* Y4PuSe5 (Immm, No. 71): r²SCAN DOS at E_F 0.54 per eV per atom
* La2ZnGa (P4/mmm, No. 123): r²SCAN DOS at E_F 0.97 per eV per atom